DFT results

With r²SCAN+rVV10, we obtain for the (001) facet of Rb$_2$Yb$_5$Si$_{12}$ (space group P-4m2) an E$_{vac}$ − E$_F$ of 2.1 eV.

With DFT (r2SCAN), we obtain for NiGaGe (space group F-43m) a density of 7.51 g/cc, a formation energy ΔE$_{cp}$ relative to the most competing phases of 30 meV/atom, a cohesive energy of 4.06 eV per atom and an electronic DOS g(E$_F$) of 0.33 per eV per atom.